* (0001)-oriented CuZnS2 surface (R3m, rhombohedral), another cut: r²SCAN surface energy 0.65 J/m²
* (001)-oriented LuAsSe surface (P4/nmm, tetragonal): r2SCAN+rVV10 surface energy 0.56 J/m²
* (221)-oriented Y2MgNi2 surface (P4/mbm, tetragonal), no spin: r²SCAN surface energy 1.29 J/m²
* (001)-oriented Ce2N2Te surface (C2/m, monoclinic): r2SCAN+rVV10 surface energy 0.74 J/m²
* BaScCu8 (R-3m), (0001) surface: r²SCAN surface energy 0.73 J/m²
* (103)-oriented BaNi2Si2 surface (I4/mmm, tetragonal), no spin: r2SCAN+rVV10 surface energy 0.96 J/m²
* (211)-oriented B2 YIn surface (Pm-3m, cubic): PBE surface energy 0.96 J/m²
* Pb3Bi (Pm-3m), (100) surface: r2SCAN+rVV10 surface energy 0.49 J/m²
* (100)-oriented cubic CaAuBi surface: r2SCAN+rVV10 surface energy 0.83 J/m²
* (001)-oriented CsRh2P2 surface (I4/mmm, tetragonal): PBE surface energy 0.25 J/m²
* (001)-oriented YTiSi surface (P4/nmm, tetragonal): r²SCAN surface energy 0.83 J/m²
* (100)-oriented PdO2 surface (Pnnm, orthorhombic): r²SCAN surface energy 1.72 J/m²
* (111)-oriented ScMgAu2 surface (Fm-3m, cubic): r2SCAN+rVV10 surface energy 1.44 J/m²
* (10-11)-oriented Zr3Mo2Ga4 surface (P63/mcm, hexagonal): r²SCAN surface energy 2.02 J/m²
* (001)-oriented matlockite-type BaClF surface: vdW-DF-cx surface energy 0.33 J/m²
* Th2CN (R-3m), (10-17) surface: r²SCAN surface energy 1.17 J/m²
* (100)-oriented LaCoSi2 surface (Cmcm, orthorhombic): r²SCAN surface energy 1.47 J/m²
* (001)-oriented AlZrTe surface (I4/mmm, tetragonal): r2SCAN+rVV10 surface energy 0.60 J/m²
* (111)-oriented YPt surface (Pm-3m, cubic): r2SCAN+rVV10 surface energy 1.48 J/m²
* (0001)-oriented KPd2Ag surface (R-3m, rhombohedral), another cut: r²SCAN surface energy 0.66 J/m²
* (111)-oriented LuPtSn surface (F-43m, cubic): r2SCAN+rVV10 surface energy 1.45 J/m²
* (10-11)-oriented KPt2 surface (P6/mmm, hexagonal): PBE surface energy 0.57 J/m²
* (111)-oriented Au surface (Fm-3m, cubic): PBE surface energy 0.74 J/m²; vs experiment: Au (Fm-3m): mean surface energy = 1.39 J/m² (at the melting point)
* (101)-oriented BaNiAs surface (Pnma, orthorhombic), no spin: r²SCAN surface energy 0.69 J/m²